Simulation summary

* tetragonal TaNi14Zn (P4/mmm), neutral nickel vacancy (V_Ni) (site 4 of 5), 32-atom cell: DFT-PBEsol density of states N(E) averaged over approximately E_F ± 0.4 eV 1.346 states/eV per atom, spin polarization near the Fermi level -38.71 %, total magnetic moment per cell 9.764 Bohr magnetons, largest on-site spin moment 0.698 Bohr magnetons